Simulation summary

Formula & Case & Theory & Remark & Result \\
\hline
a 4-layer stack of BN in Ab Bc Ab Bc stacking & sites lettered from the bottom, anions in capitals, doped by two symmetric gates, carriers at 300 K, atoms held fixed, steps are vacuum above minus below, each extrapolated to the plane midway between the outermost atoms & LDA & the same calculation in r2SCAN+rVV10 missed its lab check & electrostatic potential step with 3×10¹³ holes per cm² 22.8 mV; electrostatic potential step with 1×10¹³ holes per cm² 64.6 mV; electrostatic potential step with 0.3×10¹³ holes per cm² 112.4 mV; electrostatic potential step with no carriers 151.6 mV \\
parallel-aligned GaS homobilayer with AbbA-BccB stacking order & anions in capital letters, lowest plane first, gate-doped equally from both sides, carrier distribution at 300 K, atoms not allowed to move, steps give the vacuum over the slab relative to that under it, both extrapolated to the plane equidistant from the topmost and bottommost atoms & r2SCAN+rVV10 & this method missed its lab check & electrostatic potential step with 3×10¹³ holes per cm² -6.1 mV; electrostatic potential step with 1×10¹³ holes per cm² -8.5 mV; electrostatic potential step with 0.3×10¹³ holes per cm² -9.7 mV; electrostatic potential step with no carriers -10.3 mV; electrostatic potential step with 0.3×10¹³ electrons per cm² -9.4 mV; electrostatic potential step with 1×10¹³ electrons per cm² -7.7 mV \\
van der Waals stack of 3 H-phase MoTe2 sheets in the order AbA, CaC, AbA & anions in capital letters, lowest plane first, gate-doped equally from both sides, carrier distribution at 300 K, atoms not allowed to move, steps give the vacuum over the slab relative to that under it, both extrapolated to the plane equidistant from the topmost and bottommost atoms & rev-vdW-DF2 with spin-orbit coupling & the same calculation in r2SCAN+rVV10 missed its lab check & electrostatic potential step with 3×10¹³ holes per cm² 0.0 mV; electrostatic potential step with 1×10¹³ holes per cm² 0.0 mV; electrostatic potential step with 0.3×10¹³ holes per cm² 0.0 mV; electrostatic potential step with no carriers 0.0 mV; electrostatic potential step with 0.3×10¹³ electrons per cm² 0.0 mV; electrostatic potential step with 1×10¹³ electrons per cm² 0.0 mV \\
bilayer WSSe with the Se–Se interface (S–W–Se/Se–W–S) and AbA BcB stacking & anions in capital letters, lowest plane first, gate-doped equally from both sides, carrier distribution at 300 K, atoms not allowed to move, steps give the vacuum over the slab relative to that under it, both extrapolated to the plane equidistant from the topmost and bottommost atoms & rev-vdW-DF2 & the same calculation in r2SCAN+rVV10 missed its lab check & electrostatic potential step with 3×10¹³ holes per cm² -17.9 mV; electrostatic potential step with 1×10¹³ holes per cm² -29.8 mV; electrostatic potential step with 0.3×10¹³ holes per cm² -36.0 mV; electrostatic potential step with no carriers -39.3 mV; electrostatic potential step with 0.3×10¹³ electrons per cm² -36.1 mV; electrostatic potential step with 1×10¹³ electrons per cm² -29.3 mV \\
AbBcBbA BcCaCcB-stacked bilayer MoSi2N4 with parallel layer orientation & anions in capital letters, lowest plane first, gate-doped equally from both sides, carrier distribution at 300 K, atoms not allowed to move, steps give the vacuum over the slab relative to that under it, both extrapolated to the plane equidistant from the topmost and bottommost atoms & rev-vdW-DF2 & the same calculation in r2SCAN+rVV10 missed its lab check & electrostatic potential step with 3×10¹³ holes per cm² 14.1 mV; electrostatic potential step with 1×10¹³ holes per cm² 42.5 mV; electrostatic potential step with 0.3×10¹³ holes per cm² 91.9 mV; electrostatic potential step with no carriers 135.6 mV; electrostatic potential step with 0.3×10¹³ electrons per cm² 82.0 mV; electrostatic potential step with 1×10¹³ electrons per cm² 37.2 mV \\
0°-aligned WSe2/WSe2 bilayer (bottom layer AbA, top layer BcB) & anions in capital letters, lowest plane first, gate-doped equally from both sides, carrier distribution at 300 K, atoms not allowed to move, steps give the vacuum over the slab relative to that under it, both extrapolated to the plane equidistant from the topmost and bottommost atoms & LDA & the same calculation in r2SCAN+rVV10 missed its lab check & electrostatic potential step with 3×10¹³ holes per cm² -49.3 mV; electrostatic potential step with 1×10¹³ holes per cm² -61.3 mV; electrostatic potential step with 0.3×10¹³ holes per cm² -65.1 mV; electrostatic potential step with no carriers -66.7 mV; electrostatic potential step with 0.3×10¹³ electrons per cm² -62.5 mV; electrostatic potential step with 1×10¹³ electrons per cm² -53.7 mV \\
monolayer WS2 on monolayer MoS2 in the antiparallel AbA CbC configuration & sites lettered from the bottom, anions in capitals, strained to a common lattice, doped by two symmetric gates, carriers at 300 K, atoms held fixed, steps are vacuum above minus below, each extrapolated to the plane midway between the outermost atoms & rev-vdW-DF2 with spin-orbit coupling & the same calculation in r2SCAN+rVV10 missed its lab check & electrostatic potential step with 3×10¹³ holes per cm² 84.1 mV; electrostatic potential step with 1×10¹³ holes per cm² 52.2 mV; electrostatic potential step with 0.3×10¹³ holes per cm² 39.1 mV; electrostatic potential step with no carriers 33.1 mV; electrostatic potential step with 0.3×10¹³ electrons per cm² 57.9 mV; electrostatic potential step with 1×10¹³ electrons per cm² 101.6 mV \\
4L-WS2 in the AbA-BcB-AbA-BcB configuration & anions in capital letters, lowest plane first, gate-doped equally from both sides, carrier distribution at 300 K, atoms not allowed to move, steps give the vacuum over the slab relative to that under it, both extrapolated to the plane equidistant from the topmost and bottommost atoms & LDA & the same calculation in r2SCAN+rVV10 missed its lab check & electrostatic potential step with 3×10¹³ holes per cm² -82.8 mV; electrostatic potential step with 1×10¹³ holes per cm² -87.0 mV; electrostatic potential step with 0.3×10¹³ holes per cm² -83.3 mV; electrostatic potential step with no carriers -80.5 mV; electrostatic potential step with 0.3×10¹³ electrons per cm² -80.9 mV; electrostatic potential step with 1×10¹³ electrons per cm² -77.0 mV \\
parallel-aligned InSe homobilayer with AbbA-BccB stacking order & anions in capital letters, lowest plane first, gate-doped equally from both sides, carrier distribution at 300 K, atoms not allowed to move, steps give the vacuum over the slab relative to that under it, both extrapolated to the plane equidistant from the topmost and bottommost atoms & rev-vdW-DF2 & the same calculation in r2SCAN+rVV10 missed its lab check & electrostatic potential step with 3×10¹³ holes per cm² -9.0 mV; electrostatic potential step with 1×10¹³ holes per cm² -9.3 mV; electrostatic potential step with 0.3×10¹³ holes per cm² -9.5 mV; electrostatic potential step with no carriers -9.6 mV; electrostatic potential step with 0.3×10¹³ electrons per cm² -10.8 mV; electrostatic potential step with 1×10¹³ electrons per cm² -13.2 mV \\